Simulation summary

Formula; Symmetry; Case; Functional; Remark; Result
Pb2Hg2S3Te; No. 47; -; SevenNet-l3i5 (machine-learned potential); -; lowest optical-branch frequency at the BZ center (negative for an imaginary mode) -101.4 cm⁻¹
InGa2Al3N6; No. 156; under biaxial strain of -1.5% in the (0001) plane; PBE0@PBE; -; calculated VBM–CBM gap 2.93 eV
LuN2; No. 225; -; DFT-LDA; doubtful: the cell is unstable against strain in DFT; "c11 -25.05 GPa; c12 258.5 GPa; c44 52.41 GPa"
Ta2WMoSe8; P-6m2; +0.8% uniaxial strain along [11-20]; r²SCAN+D3(BJ); -; "length of lattice vector c 25.89 Å; D_calc 8.221 g/cc; mean distance to the closest neighbouring atom 2.558 Å; shortest Ta–neighbor distance in the first coordination shell 2.574 Å; maximum first-shell bond length around tantalum 2.582 Å; average Poisson strain -0.159 %"
FeCo4Ga3; No. 47; -; MACE-MPA-0 (machine-learned potential); -; "modulus of rigidity (Hill average) 84.95 GPa; Hill-averaged Young's modulus 220.6 GPa; isotropic Poisson ratio (VRH) 0.298; longitudinal sound velocity v_l (polycrystalline) 5.824 km s⁻¹; speed of sound (shear waves, polycrystal) 3.122 km s⁻¹; Debye temperature from elastic constants 454.4 K"
TiMo3S6Te2; P3m1; -; optB86b-vdW; -; near-Fermi-level density of states (DOS, window half-width ≈ 0.4 eV) 0.236 states/eV per atom
FeAlPb; I4mm; -; DFT (PBEsol); -; lowest optical-branch frequency at the BZ center (negative for an imaginary mode) 75.10 cm⁻¹
PbZnTe2; P4/mmm; -; SOGGA; -; formation energy -0.12 eV atom⁻¹
BaCuMnTe3; P21/m; -; SevenNet-0 (machine-learned potential); -; bulk modulus B 29 GPa
Sn2As2Se5; No. 164; applied [1-100]–[0001] shear of +3%; HSE06+D3; -; "calculated E_g (direct) 0.584 eV; total energy per atom referenced to zero strain 0.790 meV/atom; shear stress σ_s 0.312 GPa"
C12H24N2S2; No. 2; -; HSE06+D3(BJ); -; calculated VBM–CBM gap 2.98 eV
Y2NiZn; No. 11; uniaxially strained by -1.6% along [001]; r2SCAN meta-GGA; -; "unit cell dimension a 5.843 Å; lattice parameter b 4.419 Å; length of lattice vector c 7.189 Å; D_calc 5.838 g/cc; mean distance to the closest neighbouring atom 2.757 Å; shortest Y–neighbor distance in the first coordination shell 2.730 Å"